First-principles data

| crystal | case | method | remark | thermochemical onset at 0 K [eV] |
|---|---|---|---|---|
| gas-phase dissociative electron attachment e⁻ + Hf(NEtMe) → Hf + NEtMe⁻ | - | CCSD(T)//ωB97X-D3(BJ) | not checked against measurements; an atom's spin-orbit lowering may be too small | 3.36 |
| dissociative electron capture by gaseous C2F5Br to give CF3CFBr + F⁻ | parent molecule: bromopentafluoroethane | B2GP-PLYP-D3(BJ)//ωB97X-D3(BJ) | not checked against measurements | 1.47 |
| gas-phase dissociative ionization e⁻ + Re(NMe2) → Re + NMe2⁺ + 2 e⁻ | - | r2SCAN-D4//ωB97X-D3(BJ) | not checked against measurements; a ground state's spin is unsure; the ion is taken intact, though it has a lower isomer | 11.01 |
| the gas-phase dissociative ionization e⁻ + NbO(OMe)3 → Nb(OMe)3 + O⁺ + 2 e⁻ | - | r2SCAN-D4//ωB97X-D3(BJ) | not checked against measurements | 21.71 |
| the gas-phase dissociative ionization e⁻ + SnH(OMe)2 → SnH(OMe) + OCH3⁺ (rearranged) + 2 e⁻ | - | r2SCAN-D4//ωB97X-D3(BJ) | not checked against measurements | 9.21 |
| gas-phase dissociative ionization e⁻ + HfCp2F2 → HfCp2F + F⁺ + 2 e⁻ | - | r2SCAN-D4//ωB97X-D3(BJ) | not checked against measurements | 23.77 |
| dissociative electron attachment to gas-phase MoO2H2 yielding MoO2H⁻ + H | - | B2GP-PLYP-D3(BJ)//ωB97X-D3(BJ) | not checked against measurements | 0.97 |
| the gas-phase dissociative electron attachment e⁻ + ZnH(iPr) → Zn(iPr)⁻ + H | - | PBE0-D3(BJ)//ωB97X-D3(BJ) | not checked against measurements | 2.36 |
| dissociative ionization of gas-phase TaCl2(NH2) by electron impact to give TaCl(NH2)⁺ + Cl + 2e⁻ | - | ωB97M-V//ωB97X-D3(BJ) | not checked against measurements; a ground state's spin is unsure; spin-contaminated | 12.12 |
| dissociative electron capture by gaseous GeCl(OH) to give Ge(OH) + Cl⁻ | - | ωB97M-V//ωB97X-D3(BJ) | not checked against measurements | 0.72 |
| dissociative electron capture by gaseous HNO3 to give NO3 + H⁻ | parent molecule: nitric acid | B2GP-PLYP-D3(BJ)//ωB97X-D3(BJ) | not checked against measurements | 3.80 |
| gas-phase ion-pair formation e⁻ + PCl2(OSiMe3) → PCl(OSiMe3)⁺ + Cl⁻ + e⁻ | - | B2GP-PLYP-D3(BJ)//ωB97X-D3(BJ) | not checked against measurements | 7.01 |